Simulation summary

Task: estimate the r2SCAN result for MgCdSe₄C₄N₄ (P-1).
Answer: ion-clamped dielectric constant 3.62, min. optical phonon freq. (Γ point) 37 cm-1 and max. Gamma-point phonon frequency (incl. LO/TO splitting) 2199 cm-1

Q: What does r2SCAN give for Sn₂Hg₃Cs₂S₈ (P-1)?
A: The ion-clamped dielectric constant is 5.08.

Task: estimate the r2SCAN result for HfBa₂Te₂Se₂ (I4/mmm).
Answer: ion-clamped dielectric constant 8.25

Task: estimate the r2SCAN result for Be₂GeO₄ (R-3).
Answer: ion-clamped dielectric constant 2.98, min. optical phonon freq. (Γ point) 126 cm-1 and max. Gamma-point phonon frequency (incl. LO/TO splitting) 1007 cm-1

Q: What does r2SCAN give for sodium tungstate (Fd-3m)?
A: The ion-clamped dielectric constant is 2.73, the min. optical phonon freq. (Γ point) is 95 cm-1 and the max. Gamma-point phonon frequency (incl. LO/TO splitting) is 942 cm-1.

Task: estimate the r2SCAN result for V₂BiSmO₈ (I-4m2).
Answer: ion-clamped dielectric constant 4.63, lowest optical phonon frequency 80 cm-1, max. Gamma-point phonon frequency (incl. LO/TO splitting) 945 cm-1 and width of the range with a negative dielectric constant within the 770–1250 cm⁻¹ window 112 cm-1

Q: What does r2SCAN give for Sn₂SO₄F₂ (C2/c)?
A: The ion-clamped dielectric constant is 3.52.

Task: estimate the r2SCAN result for NbKB₂O₆ (Pmn2₁).
Answer: ion-clamped dielectric constant 3.18

Q: What does r2SCAN give for NbIrBa₂O₆ (Fm-3m)?
A: The ion-clamped dielectric constant is 6.89.

Q: What does r2SCAN give for scandium sesquichloride (C2/m)?
A: The ion-clamped dielectric constant is 7.07.

Task: estimate the r2SCAN result for Ca₃B₂N₄ (R-3m).
Answer: ion-clamped dielectric constant 3.97, lowest optical phonon frequency 81 cm-1, max. Gamma-point phonon frequency (incl. LO/TO splitting) 1821 cm-1 and Pekar factor 1/ε_∞ − 1/ε_0 0.187

Q: What does r2SCAN give for BiTiSbO6 (P312)?
A: The ion-clamped dielectric constant is 5.41, the lowest optical phonon frequency is 25 cm-1 and the max. Gamma-point phonon frequency (incl. LO/TO splitting) is 706 cm-1.

Q: What does r2SCAN give for K2NiF4-type Rb2ZnF4 (I4/mmm)?
A: The ion-clamped dielectric constant is 2.20, the min. optical phonon freq. (Γ point) is 79 cm-1 and the max. Gamma-point phonon frequency (incl. LO/TO splitting) is 424 cm-1.

Task: estimate the r2SCAN result for baddeleyite-type niobium oxynitride (P2₁/c).
Answer: ion-clamped dielectric constant 9.40, min. optical phonon freq. (Γ point) 152 cm-1, max. Gamma-point phonon frequency (incl. LO/TO splitting) 809 cm-1, lowest polar transverse optical phonon frequency ω_TO 213 cm-1 and static birefringence 1.60

Task: estimate the r2SCAN result for AgLaBaCl₆ (P3).
Answer: ion-clamped dielectric constant 3.67

Q: What does r2SCAN give for LiAuS (Cmcm)?
A: The ion-clamped dielectric constant is 6.04.

Q: What does r2SCAN give for Cu₃KS₂ (C2/m)?
A: The ion-clamped dielectric constant is 7.18, the min. optical phonon freq. (Γ point) is 50 cm-1 and the max. Gamma-point phonon frequency (incl. LO/TO splitting) is 325 cm-1.